Crystal & Case & Functional & Remark & Transition-state energy relative to the separated reactants [eV] \\
\hline
amorphous HfO$_{2}$ with 6.7 OH per nm² after the reaction O-H* + CoCp2 → O-Co(C$_{5}$H$_{5}$)* + CpH & reaction Co(C5H5)* + H2 → CoH* + CpH, 1.19 nm² of surface per supercell & rev-vdW-DF2//r2SCAN+rVV10 & not checked against measurements; a spin crossing wasn't calculated; its electronic state is in doubt; one patch of a glass that a learned potential made; the precursor's own reaction is doubtful; the reference surface relaxed to a lower form & 1.18 \\